Simulation summary

At the r²SCAN level, In on the Ga site adjacent to a native Ga interstitial (In$_\text{Ga}$–Ga$_\text{i}$) in GaN (q = +1) (remark: such values missed their lab check, which had only other elements) shows a defect-induced change in the 2p binding energy of one gallium atom 1.9 Å from the center of the defect (initial-state model, relative to the perfect crystal) of 0.90 eV, a Ga 2p E$_{B}$(defective) − E$_{B}$(pristine), initial state only, single atom, 3rd highest value of 3 kinds of site at 2.1 Å from the defect centre of 0.69 eV, a gallium 2p initial-state chemical shift in binding energy, referenced to the perfect lattice, for the atom with the 2nd highest value among 3 distinct kinds lying 2.1 Å from the centre of the defect of 0.81 eV, an initial-state Ga 2p ΔBE referenced to the defect-free host (1 atom, distance to defect center 2.1 Å, algebraic maximum over 3 nonequivalent sites at that distance) of 0.98 eV, a gallium 2p initial-state core-level shift (CLS) in binding energy with respect to the pristine crystal, for the one atom with the lower value among 2 inequivalent types 3.8 Å from the center of the defect of 0.57 eV and an initial-state Ga 2p core-level shift (CLS, binding-energy scale) from pristine bulk for one atom in the shell 3.8 Å from the defect center, higher in value of the shell's 2 site classes of 0.66 eV. According to r²SCAN, N on the P site adjacent to O on the P site (N$_\text{P}$–O$_\text{P}$) in GaP (q = -1) (remark: such values missed their lab check, which had only other elements; one k-point can split like atoms by about 0.3 eV) has a defect-induced change in the 2p binding energy of one gallium atom 1.2 Å from the center of the defect (initial-state model, relative to the perfect crystal) of -0.14 eV, a defect-induced change in the 2p binding energy of one gallium atom 2.0 Å from the center of the defect (initial-state model, relative to the perfect crystal) of 0.18 eV, a defect-induced change in the 2p binding energy of one gallium atom 2.8 Å from the center of the defect (initial-state model, relative to the perfect crystal) of 0.00 eV, a defect-induced change in the 2p binding energy of one gallium atom 2.9 Å from the center of the defect (initial-state model, relative to the perfect crystal) of 0.15 eV, a defect-induced change in the 2p binding energy of one gallium atom 3.1 Å from the center of the defect (initial-state model, relative to the perfect crystal) of -0.04 eV and a defect-induced change in the 2p binding energy of one phosphorus atom 3.1 Å from the center of the defect (initial-state model, relative to the perfect crystal) of -0.39 eV.